compound  space group  system  method  remark  result
La2BiS  R-3m  (10-10) surface, 7.6 Å thick film  r2SCAN+SOC  -  DOS within ~0.2 eV of E_F 0.745 states/eV per atom
HfIn2  Cmmm  (010) surface, 20.2 Å thick film  AM05  -  DOS within ~0.2 eV of E_F 0.386 states/eV per atom
VRh2Ga  P4/mmm  (110) surface, 3.9 Å thick film  r2SCAN+SOC  -  DOS within ~0.2 eV of E_F 1.103 states/eV per atom
WV2IrO8  Imm2  (100) surface, 9.8 Å thick film  DFT (PBEsol)  -  DOS within ~0.2 eV of E_F 0.236 states/eV per atom; spin polarization P close to the Fermi level 20.44 %; highest spin moment of any atom 1.232 μB
Ir3Co  P-6m2  -  optB88-vdW  -  DOS within ~0.2 eV of E_F 1.163 states/eV per atom; ⟨v_F⟩ 4.004 10⁵ m/s; spin polarization P close to the Fermi level 5.04 %; highest spin moment of any atom 1.493 μB
Mn3Au4  I4/mmm  (110) surface, 9.3 Å thick film  DFT (r2SCAN)  not the ground state  DOS within ~0.2 eV of E_F 0.441 states/eV per atom; spin polarization P close to the Fermi level -27.48 %; highest spin moment of any atom 4.424 μB
Y4Sc3  I4/mmm  (101) surface, 3.4 Å thick film  optPBE-vdW  -  DOS within ~0.2 eV of E_F 3.399 states/eV per atom
Mg3Pd2Ag3  P-62m  (10-10) surface, 18.8 Å thick film  DFT (LDA)  -  DOS within ~0.2 eV of E_F 0.330 states/eV per atom
IrPdSi2  P21/m  (010) surface, 7.0 Å thick film  mBEEF  -  DOS within ~0.2 eV of E_F 0.413 states/eV per atom
iron (Fe)  R-3m  -  DFT (PBEsol)  -  DOS within ~0.2 eV of E_F 1.268 states/eV per atom; ⟨v_F⟩ 3.129 10⁵ m/s
Ta3Pd  Cmmm  -  DFT (PBEsol)  -  DOS within ~0.2 eV of E_F 0.929 states/eV per atom; ⟨v_F⟩ 4.151 10⁵ m/s; arithmetic mean of the Voigt and Reuss shear moduli 66.49 GPa; Young's modulus (Voigt–Reuss–Hill average) 180.7 GPa; ν_H 0.359; polycrystalline longitudinal elastic wave velocity v_l 4.338 km s⁻¹
Mg3La2Zn3  R3m  -  WC  -  DOS within ~0.2 eV of E_F 0.490 states/eV per atom